Calculations on the Co(SiH3)⁻ + CO⁺ ion-pair channel of gas-phase Co(SiH3)(CO) under electron impact with PBE0-D3(BJ)//ωB97X-D3(BJ) (remark: not checked against measurements; the double hybrid and the other functionals disagree; a ground state's spin is unsure) yield a reaction threshold energy from thermochemistry at 0 K of 14.53 eV.
With B2GP-PLYP-D3(BJ)//ωB97X-D3(BJ), we obtain for the gas-phase dissociative electron attachment e⁻ + CuCp(PF3) → CuCp + PF3⁻ (remark: not checked against measurements) a reaction threshold energy from thermochemistry at 0 K of 2.43 eV.
Calculations on the gas-phase dissociative ionization e⁻ + IrOCl2 → IrCl2⁺ + O + 2 e⁻ with ωB97M-V//ωB97X-D3(BJ) (remark: not checked against measurements) yield a reaction threshold energy from thermochemistry at 0 K of 14.07 eV.
Calculations on the gas-phase dissociative electron attachment e⁻ + ZnEt(iPr) → Zn(iPr)⁻ + C2H5 with B2GP-PLYP-D3(BJ)//ωB97X-D3(BJ) (remark: not checked against measurements) yield a reaction threshold energy from thermochemistry at 0 K of 1.91 eV.
With CCSD(T)//ωB97X-D3(BJ), we obtain for the ionizing electron–PtCl2(CO) collision producing PtCl2 + CO⁺ + 2e in the gas phase (remark: not checked against measurements) a reaction threshold energy from thermochemistry at 0 K of 15.57 eV.
Calculations on the gas-phase ion-pair formation e⁻ + Sb(OEt)2 → Sb(OEt)⁻ + OEt⁺ (rearranged) + e⁻ with r²SCAN-D4//ωB97X-D3(BJ) (remark: not checked against measurements) yield a reaction threshold energy from thermochemistry at 0 K of 8.00 eV.
Calculations on the fragmentation of an isolated SeCl(NH2) molecule into SeCl⁻ and NH2 upon electron attachment with CCSD(T)//ωB97X-D3(BJ) (remark: not checked against measurements) yield a reaction threshold energy from thermochemistry at 0 K of 0.15 eV.
Calculations on the gas-phase dissociative ionization e⁻ + 1-C6H12 → CH2CHCH2CH2CH2⁺ (rearranged) + CH3 + 2 e⁻ (parent molecule: 1-hexene) with CCSD(T)//ωB97X-D3(BJ) yield a reaction threshold energy from thermochemistry at 0 K of 10.60 eV.
Calculations on the reaction RuCl(NH2)(g) + e⁻ → Ru(NH2)(g) + Cl⁻(g) with ωB97M-V//ωB97X-D3(BJ) (remark: not checked against measurements) yield a reaction threshold energy from thermochemistry at 0 K of 0.45 eV.
With PBE0-D3(BJ)//ωB97X-D3(BJ), we obtain for the gas-phase ion-pair formation e⁻ + InCl(NMe2) → In(NMe2)⁺ + Cl⁻ + e⁻ (remark: not checked against measurements) a reaction threshold energy from thermochemistry at 0 K of 5.76 eV.
With B2GP-PLYP-D3(BJ)//ωB97X-D3(BJ), we obtain for the gas-phase dissociative ionization e⁻ + MoMeCl5 → MoMeCl4 + Cl⁺ + 2 e⁻ (remark: not checked against measurements) a reaction threshold energy from thermochemistry at 0 K of 14.43 eV.
With r²SCAN-D4//ωB97X-D3(BJ), we obtain for the reaction SiHCl2I(g) + e⁻ → SiHClI(g) + Cl⁻(g) (remark: not checked against measurements) a reaction threshold energy from thermochemistry at 0 K of 0.90 eV.
Calculations on the gas-phase dissociative ionization e⁻ + GeMeI3 → GeMeI2 + I⁺ + 2 e⁻ with B2GP-PLYP-D3(BJ)//ωB97X-D3(BJ) (remark: not checked against measurements) yield a reaction threshold energy from thermochemistry at 0 K of 12.92 eV.
Calculations on the gas-phase dissociative electron attachment e⁻ + ZrCpMe → ZrMe⁻ + Cp with B2GP-PLYP-D3(BJ)//ωB97X-D3(BJ) (remark: not checked against measurements; spin-contaminated) yield a reaction threshold energy from thermochemistry at 0 K of 4.15 eV.
Calculations on the reaction IrOI2(g) + e⁻ → IrI2(g) + O⁻(g) with ωB97M-V//ωB97X-D3(BJ) (remark: not checked against measurements; unsure, as CCSD(T) disagrees) yield a reaction threshold energy from thermochemistry at 0 K of 2.66 eV.
With ωB97M-V//ωB97X-D3(BJ), we obtain for e + HI → I+ + H- + e (ion-pair production, gas phase) (remark: not checked against measurements) a reaction threshold energy from thermochemistry at 0 K of 12.49 eV.
With r²SCAN-D4//ωB97X-D3(BJ), we obtain for the gas-phase dissociative ionization e⁻ + GaMe(NHtBu) → GaMe + NHtBu⁺ (rearranged) + 2 e⁻ (remark: not checked against measurements) a reaction threshold energy from thermochemistry at 0 K of 6.95 eV.
Calculations on the gas-phase EI fragmentation CCl2 + e⁻ → [CCl]⁺ + Cl + 2e⁻ with r²SCAN-D4//ωB97X-D3(BJ) yield a reaction threshold energy from thermochemistry at 0 K of 12.45 eV.
Calculations on the gas-phase dissociative ionization e⁻ + InMe2Et → InMeEt⁺ + CH3 + 2 e⁻ with CCSD(T)//ωB97X-D3(BJ) (remark: not checked against measurements) yield a reaction threshold energy from thermochemistry at 0 K of 8.47 eV.
Calculations on the reaction MoCl4(g) + e⁻ → MoCl3⁺(g) + Cl⁻(g) + e⁻ with PBE0-D3(BJ)//ωB97X-D3(BJ) (remark: not checked against measurements) yield a reaction threshold energy from thermochemistry at 0 K of 8.88 eV.
With CCSD(T)//ωB97X-D3(BJ), we obtain for the F-loss channel forming CoCl2⁻ in DEA to gaseous CoFCl2 (remark: not checked against measurements) a reaction threshold energy from thermochemistry at 0 K of 0.41 eV.
With ωB97M-V//ωB97X-D3(BJ), we obtain for the gas-phase dissociative ionization e⁻ + AsCl2(NEtMe) → AsCl(NEtMe) + Cl⁺ + 2 e⁻ (remark: not checked against measurements) a reaction threshold energy from thermochemistry at 0 K of 16.33 eV.
Calculations on the DEA reaction of an isolated Ru(OH) molecule yielding Ru⁻ and neutral OH with ωB97M-V//ωB97X-D3(BJ) (remark: not checked against measurements; an atom's spin-orbit lowering may be too small) yield a reaction threshold energy from thermochemistry at 0 K of 2.50 eV.
Calculations on the gas-phase dissociative ionization e⁻ + SiPhF3 → SiPhF2⁺ + F + 2 e⁻ with ωB97M-V//ωB97X-D3(BJ) (remark: not checked against measurements) yield a reaction threshold energy from thermochemistry at 0 K of 13.99 eV.
Calculations on the gas-phase dissociative ionization e⁻ + InBr3(OMe2) → InBr2(OMe2) + Br⁺ + 2 e⁻ with r²SCAN-D4//ωB97X-D3(BJ) (remark: not checked against measurements) yield a reaction threshold energy from thermochemistry at 0 K of 15.19 eV.
With ωB97M-V//ωB97X-D3(BJ), we obtain for the gas-phase ion-pair formation e⁻ + InF2Cl → InFCl⁺ + F⁻ + e⁻ (remark: not checked against measurements) a reaction threshold energy from thermochemistry at 0 K of 9.59 eV.
Calculations on the gas-phase dissociative electron attachment e⁻ + MoF4(NH2) → MoF3(NH2)⁻ + F with B2GP-PLYP-D3(BJ)//ωB97X-D3(BJ) (remark: not checked against measurements) yield a reaction threshold energy from thermochemistry at 0 K of 3.09 eV.
Calculations on the gas-phase ion-pair formation e⁻ + SnCl3(NHtBu) → SnCl3⁻ + NHtBu⁺ (rearranged) + e⁻ with r²SCAN-D4//ωB97X-D3(BJ) (remark: not checked against measurements) yield a reaction threshold energy from thermochemistry at 0 K of 3.65 eV.
Calculations on the gas-phase dissociative electron attachment e⁻ + SiCl3(OPh) → SiCl2(OPh)⁻ + Cl with PBE0-D3(BJ)//ωB97X-D3(BJ) (remark: not checked against measurements) yield a reaction threshold energy from thermochemistry at 0 K of 2.01 eV.
With PBE0-D3(BJ)//ωB97X-D3(BJ), we obtain for the reaction TiCl3Br(g) + e⁻ → TiCl3⁺(g) + Br⁻(g) + e⁻ (remark: not checked against measurements) a reaction threshold energy from thermochemistry at 0 K of 8.86 eV.
Calculations on the gas-phase dissociative electron attachment e⁻ + Bi(NMe2)3 → Bi(NMe2)2⁻ + NMe2 with B2GP-PLYP-D3(BJ)//ωB97X-D3(BJ) (remark: not checked against measurements) yield a reaction threshold energy from thermochemistry at 0 K of 0.73 eV.
Calculations on the reaction InF(OH)2(g) + e⁻ → In(OH)2(g) + F⁻(g) with ωB97M-V//ωB97X-D3(BJ) (remark: not checked against measurements) yield a reaction threshold energy from thermochemistry at 0 K of 1.26 eV.